Simulation summary

BiGa₄Sb₃ (P4̄3m, no. 215), wavelength: 270, thickness: 10 | r2SCAN+rVV10 | optical reflectance for 270 nm light 56 % | quasi-static Q_LSPR (−ε_1/ε_2) at 270 nm 0.49 | L* value 71 | a* 2 | b* value 3 | chroma C* 3